Calculated properties

Task: estimate the rev-vdW-DF2 result for AlH(N,N′-dimethylacetamidinate) adsorbed on Al/Co-terminated CoAl(110) (Me-amd: N,N'-dimethylacetamidinate).
Answer: shortest Al–Co bond length between adsorbate and surface 2.36 Å, minimum Al-Al bond length between adsorbate and surface 2.82 Å, shortest H–Co bond length between adsorbate and surface 1.54 Å, longest aluminum-nitrogen bond length in the adsorbate 1.94 Å, longest carbon-nitrogen bond length in the adsorbate 1.45 Å and adsorbate Al–C bond length 2.35 Å

Q: What does rev-vdW-DF2 give for Al(iPr-amd) adsorbed on Co(0001) (iPr-amd: N,N'-diisopropylacetamidinate)?
A: The shortest Al–Co bond length between adsorbate and surface is 2.38 Å, the adsorbate Al–C bond length is 2.35 Å, the largest C-C bond length inside the adsorbate is 1.53 Å, the longest aluminum-nitrogen bond length in the adsorbate is 1.93 Å and the longest carbon-nitrogen bond length in the adsorbate is 1.46 Å.